First-principles data

* orthorhombic SrCo4RhP2 in Immm, No. 71: r²SCAN bulk modulus B0 146 GPa
* tetragonal Cs2GeI4 in I4/mmm, No. 139: PET-OMat-S+D3(BJ) (machine-learned potential) bulk modulus B0 14 GPa
* trigonal CdZn2S2Te in P3m1, No. 156: SevenNet-l3i5 (machine-learned potential) bulk modulus B0 52 GPa
* orthorhombic MgCaO2 in Pmmn, No. 59: rigid-ion Morse (force field) bulk modulus B0 137 GPa